Calculated properties

Crystal  System  Theory  Remark  Quadrupole coupling C_Q of ⁷¹Ga [MHz]
a-InGaZnO₄ (cooling rate 3 K/ps)  Ga atom (bonded to 4 O at 1.80 to 1.90 Å) (the lower in coupling of 2 such), no defects, quench #1  LAK on r2SCAN geometries  such values missed their lab check; a learned potential made the glass  13.8